Fe3As2 (space group P-3m1), on the lattice of Ru3As2
functional: HSE06 hybrid DFT
net magnetic moment μ: 1.8 μB/atom

CaMo2O4 (space group I4_1/amd), +1.2% axial strain in the [100] direction
functional: LAK
net magnetic moment μ: 0.0 μB/atom

FeSn3Ti2 (space group Cmmm)
functional: DFT (PBEsol)
remark: not the ground state
net magnetic moment μ: 0.2 μB/atom

ordered CrAl0.5Ga0.5S3 (space group Cm)
functional: optB88-vdW+U
net magnetic moment μ: 0.6 μB/atom

L12 Fe3Ga (space group Pm-3m), biaxial ε∥ = +1%, (001) plane
functional: r2SCAN meta-GGA
net magnetic moment μ: 1.8 μB/atom

nickel(II) oxide (space group R-3m), -2.25% axial strain in the [11-20] direction
functional: r2SCAN meta-GGA
net magnetic moment μ: 0.0 μB/atom

RhCo7 (space group Fm-3m), on the lattice of RhCu7
functional: HSE06 hybrid DFT
remark: doubtful: the run may have ended in a false, metastable or unconverged electronic or spin state
net magnetic moment μ: 1.8 μB/atom

Mo2O6TiV (space group R3), biaxial ε∥ = +1.2%, (0001) plane
functional: GAM
net magnetic moment μ: 0.4 μB/atom

nickel indium sulfide (space group C2/m)
functional: PBEsol+U+SOC
net magnetic moment μ: 0.0 μB/atom

MnNa2SnTe4 (space group P-4)
functional: HSE06 hybrid DFT
remark: doubtful: it relaxed to a cell whose proportions differ from the given one's by over 8%
net magnetic moment μ: 0.0 μB/atom

Cl6MnNaSc (space group P312)
functional: HSE06 hybrid DFT
net magnetic moment μ: 0.6 μB/atom

Mn4NbTi (space group F-43m)
functional: DFT (PBEsol)
net magnetic moment μ: 0.3 μB/atom

Ti3CrN4 (space group Pm-3m)
functional: PBEsol+SOC
net magnetic moment μ: 0.3 μB/atom

D022 Pd3V, biaxial ε∥ = +1%, (001) plane
functional: HSE06 hybrid DFT
remark: doubtful: the run may have ended in a false, metastable or unconverged electronic or spin state
net magnetic moment μ: 0.6 μB/atom

CoMnZn4 (space group P4/mmm), -3% strain along [100], no Poisson relaxation
functional: DFT (PBEsol)
net magnetic moment μ: 0.4 μB/atom

Mn3Nb2Ti (space group P4/mmm), +0.5% axial strain in the [100] direction
functional: AM05
net magnetic moment μ: 0.1 μB/atom

ordered MnFe2Al1.5In1.5 (space group I4/mmm)
functional: LDA+SOC
net magnetic moment μ: 1.1 μB/atom

AlO4Os (space group P2_1/c)
functional: PBEsol+SOC
net magnetic moment μ: 0.1 μB/atom

CrMn2Ni (space group P4/mmm), +1.5% strain along [100], no Poisson relaxation
functional: optPBE-vdW
remark: doubtful
net magnetic moment μ: 1.1 μB/atom

CLaSnTi2 (space group P4/mmm)
functional: SCAN+rVV10
net magnetic moment μ: 0.5 μB/atom

MnAu5 (space group P-62m), +4.5% shear strain between [0001] and [1-100]
functional: DFT (PBEsol)
net magnetic moment μ: 0.7 μB/atom

GdSbO4 (space group P2/c)
functional: r2SCANh
net magnetic moment μ: 1.2 μB/atom

CoMo4Nb6Ru (space group I4/mmm)
functional: SCAN+rVV10
net magnetic moment μ: 0.1 μB/atom

Ti4WCu3 (space group P4/mmm), on the lattice of Ti4WZn3
functional: DFT-LDA
remark: doubtful: the smearing may have much effect on the result
net magnetic moment μ: 0.1 μB/atom